Calculated properties

| Formula | Space group | Theory | Result |
|---|---|---|---|
| triclinic KCuPu₂Cl₈ | P-1, #2 | r2SCAN+rVV10 | electron effective mass m* 16.00 m₀ |
| tetragonal TaV₂Ir | P4₂/mmc, #131 | r²SCAN | ⟨q_Bader⟩(Ta) 0.78 e; ⟨q_Bader⟩(V) 0.80 e; ⟨q_Bader⟩(Ir) -2.38 e |